Simulation summary

silanol-terminated SiO$_{2}$ (α-cristobalite, (101) face) with 4.9 single ≡Si–OH sites per nm², C atom (in C12H29HfO4; bonded to H, O and 2 C; C-O 1.43 Å, C-C 1.52 Å; one of 3 alike) of reacted Hf(OiPr)4 (turned into C12H29HfO4 (with H from the slab, on O)), at a coverage of 0.61/nm² by HSE06 ΔSCF on r²SCAN+rVV10 geometries (remark: its lab check passed, but had no case like this; other products may be lower) -> core-level C 1s binding energy (from the vacuum level of the adsorbate-free surface, calibrated to one measured line) 291.45 eV
amorphous Al$_{2}$O$_{3}$ surface at a coverage of 7.2 OH per nm², C atom (bonded to 3 H and N) of intact adsorbed MeNH2, at a coverage of 0.90/nm² by HSE06 ΔSCF on r²SCAN+rVV10 geometries (remark: one small patch, and a learned potential made the glass; the surface is metastable, as it has a lower form) -> core-level C 1s binding energy (from the vacuum level of the adsorbate-free surface, calibrated to one measured line) 291.84 eV
Si(100)-(2×1), with one NH2 and one H on each dimer, and every NH2 on the same side of the row, C atom (in C2H4O2; bonded to 2 O and C, and to Si of the surface) of reacted acetic acid (inserted into a surface Si-Si bond), coverage 0.85 per nm² by r²SCAN ΔSCF on r²SCAN+rVV10 geometries (remark: other products may be lower) -> core-level C 1s binding energy (from the vacuum level of the adsorbate-free surface, calibrated to one measured line) 291.35 eV
adsorbate-free Ru (0001) facet, C atom (bonded to 3 H and C) of intact adsorbed EtI, at a coverage of 0.99/nm² by PBEsol ΔSCF on r²SCAN+rVV10 geometries (remark: its lab check passed, but had no case like this; at best metastable, as a reacted form is lower) -> core-level C 1s binding energy (from the Fermi level, calibrated to one measured line) 284.72 eV
surface-hydroxylated m-HfO$_{2}$(001) (7.6 OH_br/nm²), C atom (in C6H17HfN2O; bonded to 2 H, N and C; one of 2 alike) of the adsorbed product of the step O-Hf(NEtMe)3* + H2O → O-Hf(NEtMe)2(OH)* + HNEtMe (earlier: Hf(NEtMe)4 binds at O-H and loses NEtMe as HNEtMe), at a coverage of 0.95/nm² by PBEsol ΔSCF on r²SCAN+rVV10 geometries (remark: its lab check passed, but had no case like this; the product may have lower forms) -> core-level C 1s binding energy (from the vacuum level of the adsorbate-free surface, calibrated to one measured line) 290.32 eV
Mo(110) with one threefold-site O atom per two top-layer Mo atoms (2×1 periodicity), C atom (bonded to 3 H and C; one of 2 alike) of intact adsorbed acetone, at a coverage of 0.89/nm² by RPBE ΔSCF on r²SCAN+rVV10 geometries -> core-level C 1s binding energy (from the Fermi level, calibrated to one measured line) 285.33 eV